Computed values

## (100)-oriented half-Heusler MgNiSb surface (space group F$\bar{4}$3m), spin polarisation off
r²SCAN results
surface energy: 1.23 J/m2

## Cs2CaSnI6 (space group P21/c), (211) surface
r2SCAN+rVV10 results
surface energy: 0.23 J/m2

## (010)-oriented Pt$_{2}$Cu surface (space group C2/m)
r2SCAN+rVV10 results
surface energy: 2.35 J/m2

## YSb3Se6 (space group P21/m), (001) surface
r2SCAN+rVV10 results
surface energy: 0.25 J/m2

## (101)-oriented ScNi$_{3}$ surface (space group P4$_{1}$2$_{1}$2)
r²SCAN results
surface energy: 2.13 J/m2

## (001)-oriented Zr$_{3}$Cu$_{4}$Sn$_{4}$ surface (space group I$\bar{4}$2m)
r²SCAN results
surface energy: 1.35 J/m2

## (101)-oriented CaIrSi surface (space group Pnma)
PBEsol results
surface energy: 0.88 J/m2

## (111)-oriented PtTlBi surface (space group F$\bar{4}$3m)
r2SCAN+rVV10 results
surface energy: 0.61 J/m2

## (313)-oriented W$_{3}$TeS$_{5}$ surface (space group Cmc2$_{1}$)
r2SCAN+rVV10 results
remark: may be polar
surface energy: 1.34 J/m2

## Ba2Pd3PtTl2In2 (space group Pm), (100) surface
r²SCAN results
surface energy: 0.66 J/m2

## (010)-oriented Li$_{5}$AuO$_{4}$ surface (space group C2/m)
r²SCAN results
surface energy: 0.65 J/m2

## (11$\bar{2}$0)-oriented Li$_{7}$MgBi surface (space group P3m1)
r2SCAN+rVV10 results
surface energy: 0.64 J/m2

## (001)-oriented Mg$_{6}$Pd$_{5}$HfBr$_{36}$ surface (space group C2)
r²SCAN results
surface energy: 0.03 J/m2

## GaZrSe (space group P4/nmm), (001) surface
r²SCAN results
surface energy: 0.33 J/m2

## PdAu6Tl (space group I4/mmm), (001) surface
r²SCAN results
surface energy: 0.75 J/m2

## (100)-oriented La$_{3}$IrO$_{6}$ surface (space group P2$_{1}$/c)
r²SCAN results
surface energy: 1.01 J/m2

## (11$\bar{2}$)-oriented BeB$_{10}$C$_{4}$ surface (space group C2)
r²SCAN results
remark: may be polar
surface energy: 2.51 J/m2

## (010)-oriented LiSb$_{3}$O$_{8}$ surface (space group P2$_{1}$/c)
r²SCAN results
surface energy: 1.48 J/m2

## InAlSb2 (space group Pna21), (120) surface
r2SCAN+rVV10 results
surface energy: 0.57 J/m2

## YGe2 (space group Cmcm), (061) surface
r²SCAN results
remark: perhaps lowered by a distortion
surface energy: 0.92 J/m2

## (114)-oriented LaIr$_{2}$Si surface (space group I4$_{1}$/amd)
r²SCAN results
surface energy: 1.63 J/m2

## (110)-oriented TaRu$_{3}$ surface (space group Pm$\bar{3}$m)
r²SCAN results
surface energy: 2.80 J/m2

## Ni27Au14Ge10 (space group P-3), (0001) surface
r²SCAN results
surface energy: 0.69 J/m2

## (001)-oriented Co$_{23}$OsPt$_{8}$ surface (space group Amm2)
r²SCAN results
surface energy: 2.10 J/m2

## Tl6Cd2Br3Cl7 (space group Pm), (100) surface
r2SCAN+rVV10 results
surface energy: 0.26 J/m2

## Ti4TaGe3 (space group I4/mcm), (112) surface
r²SCAN results
surface energy: 2.00 J/m2

## (201)-oriented tetragonal LaOF surface
r²SCAN results
surface energy: 0.79 J/m2

## (210)-oriented Zr$_{5}$Pt$_{2}$In$_{4}$ surface (space group Pnnm)
r²SCAN results
surface energy: 1.57 J/m2

## Sr2CoTaO6(311) slab (space group Fm-3m), nonmagnetic calculation
r²SCAN results
remark: may be polar
surface energy: 2.12 J/m2

## (11$\bar{2}$0)-oriented Ba$_{6}$CuSb$_{2}$ surface (space group P$\bar{6}$2m)
r²SCAN results
surface energy: 0.38 J/m2

## (010)-oriented BeSi$_{30}$N$_{40}$ surface (space group Pm)
r²SCAN results
surface energy: 2.24 J/m2

## (010)-oriented Ta$_{2}$Os$_{5}$Ga$_{2}$ surface (space group Cmcm)
r²SCAN results
surface energy: 2.69 J/m2